Calculations on CsBiCr2O8 [P-3] with r2SCAN yield a mean Cs Bader volume of 35.7 Å³, a mean Bi Bader volume of 17.6 Å³, a mean Cr Bader volume of 7.4 Å³ and a mean O Bader volume of 18.5 Å³.
Calculations on SrRhGe [P213] with r2SCAN yield an electric field gradient Vzz at Sr of -0.67 ×10²¹ V/m², a η of the EFG at Sr of 0.00, an abs(CQ) for Sr of 4.96 MHz, a max. NQR freq. (Sr) of 0.827 MHz, an electric field gradient Vzz at Rh of 3.23 ×10²¹ V/m² and a η of the EFG at Rh of 0.00.
Calculations on Y8P3S4 [C2/m] with r2SCAN yield a (ρλ)_max (worst transport axis) of 32.4 ×10⁻¹⁶ Ω m².
With r2SCAN, we obtain for La4RhIrAu2 [P2/m] a La 5d PDOS at EF (states/eV/La atom) of 0.52, a La 4f PDOS at EF (states/eV/La atom) of 0.058, a Rh 4d PDOS at EF (states/eV/Rh atom) of 0.079, an Ir 5d PDOS at EF (states/eV/Ir atom) of 0.081 and an Au 5d PDOS at EF (states/eV/Au atom) of 0.028.
Calculations on V3CrRh [C2/m] with r2SCAN yield an average Bader charge of V of 0.53 e, an average Bader charge of Cr of -0.23 e and an average Bader charge of Rh of -1.36 e.
With r2SCAN, we obtain for Sr2ZnSn2 [C2/m] an average Bader charge of Sr of 1.34 e, an average Bader charge of Zn of -0.27 e and an average Bader charge of Sn of -1.20 e.
Calculations on KCuRhBr6 [C2] with r²SCAN+U+rVV10 yield a volume magnetization μ0M of 0.044 T.
With r²SCAN+U+rVV10, we obtain for TlFeCl5 [P-1] a volume per atom of 29 A^3/atom.
With r2SCAN, we obtain for Sr6In5Ga [Cmmm] a single-crystal elastic constant C11 of 65.9 GPa, a single-crystal elastic constant C12 of 3.2 GPa, a single-crystal elastic constant C13 of 24.2 GPa, a single-crystal elastic constant C22 of 66.9 GPa, a single-crystal elastic constant C23 of 24.0 GPa and a single-crystal elastic constant C33 of 45.7 GPa.
With r²SCAN+U, we obtain for AgCoF5 [C2/c] a net magnetization of 0.0 μB/atom.
Experimentally, Na2SeO3 (P21/c) has a formation enthalpy of -958.6 kJ/mol (298 K). Calculations on disodium selenite [P21/c] with r2SCAN yield a heat of formation of -1.6 eV per atom.
With r²SCAN+rVV10, we obtain for C6H7O3F [P1] a hole effective mass at 17° from the c axis of 6.5 m0, a hole effective mass mh* at 16° from the b* axis of 10 m0 and a hole band mass in a direction inclined at 14° to [100] of 25 m0.
With r²SCAN+rVV10, we obtain for Na2Y2NpSe6 [C2/m] a volume per atom of 27 A^3/atom.
With r²SCAN+rVV10 shifted to the HSE06 gap, we obtain for GdHBrF [R-3m] a photon energy hν at the 1 per micron onset of direct absorption of 5.52 eV, a calculated absorption onset relative to the band gap of 0.09 eV, a photon energy hν at the 10 per micron onset of direct absorption of 5.84 eV, a coefficient of direct absorption for 589 nm light of 0.00 per μm and an ideal solar cell efficiency η (thickness L = 0.5 μm, direct absorption) of 0.0 %.
Calculations on CsRb2CeF6 [P21/c] with r²SCAN+U yield an average Bader charge of Cs of 0.92 e, an average Bader charge of Rb of 0.91 e, an average Bader charge of Ce of 2.29 e and an average Bader charge of F of -0.84 e.
Calculations on LaTaN3 [P1] with r2SCAN yield a valence-band separation Ev1 − Ev2 of 0.31 eV.
Calculations on SrCa2Zn4 [Immm] with r2SCAN yield an absorptive part of the interband relative permittivity at 3 eV of 2.8 and an absorptive part of the interband relative permittivity at 5 eV of 3.5.
With r2SCAN, we obtain for NaBa3IrO6 [R-3c] a bulk modulus K of 94 GPa.
Calculations on K2FeO3 [C2/c] with r²SCAN+U yield a heat of formation of -1.6 eV per atom.
Calculations on Y2NiZn7 [P-4m2] with r2SCAN yield a dip position in the reflection spectrum of 400 nm and a reflectance at the dip of 37 %.
Calculations on Nb6MoPt [I4/mmm] with r2SCAN yield a density of states at the Fermi level with spin-orbit coupling of 0.77 per eV per atom.
Calculations on Sc2TaMn5B2 [P4/mbm] with r2SCAN yield a Sc 3d electron count per atom (filled states) of 1.9, an occupied Sc 3d band centre relative to EF of -2.00 eV, a Ta 5d electron count per atom (filled states) of 4.1, an occupied Ta 5d band centre relative to EF of -2.29 eV, a Mn 3d electron count per atom (filled states) of 5.8 and an occupied Mn 3d band centre relative to EF of -2.36 eV.
With r²SCAN+rVV10, we obtain for SrAu2GeSe4 [I222] a single-crystal elastic constant C44 of 5.5 GPa, a single-crystal elastic constant C55 of 14.1 GPa and a single-crystal elastic constant C66 of 8.5 GPa.
With r2SCAN, we obtain for NaSi2N3 [Cmc21] a single-crystal elastic constant C11 of 461 GPa, a single-crystal elastic constant C12 of 133 GPa, a single-crystal elastic constant C13 of 71.2 GPa, a single-crystal elastic constant C22 of 358 GPa, a single-crystal elastic constant C23 of 93.7 GPa and a single-crystal elastic constant C33 of 398 GPa.